First-principles data

1. W2SSe3 (P2_1/m), nanosheet, 2 layers thick: PBE+D3(BJ) theoretical minimum direct band gap 1.379 eV
2. orthorhombic BaI2 (Pnma), (001) surface, 16.3 Å film: PBE surface energy γ 0.1 J/m²
3. KRbCl2 (R-3m): PBEsol cell parameter a 4.509 Å, c 22.15 Å, mass density 2.497 g/cc, mean nearest-neighbour (NN) spacing 3.166 Å, shortest nearest-neighbor distance 3.140 Å [observed: K0.5Rb0.5Cl (alloy, rock salt, Fm-3m): density 2.434 g/cm³ (300 K, X-ray density)]
4. LiGdSe2 (R-3m), neutral Li vacancy, 28-atom cell, from the pure elements: r2SCAN+D4 (remark: doubtful: it includes the strain energy of another functional's geometry) E_form 3.3 eV